Calculations on B at the Cu(111)/B1-TaN(111) CSL interface (Ta termination) (area per solute 0.72 nm², supercell with 13:9 surface cells, rotation angle 13.9°, in-plane strains in TaN of -2.3% and -2.3%) with r²SCAN (remark: not checked against measurements; an idealized interface, with no sites tried inside the TaN; the partner has distorted; the conductor would break within itself first) yield an energy to move a solute from an interstitial site in bulk Cu to the TaN fracture surface (negative if bound) of -1.78 eV.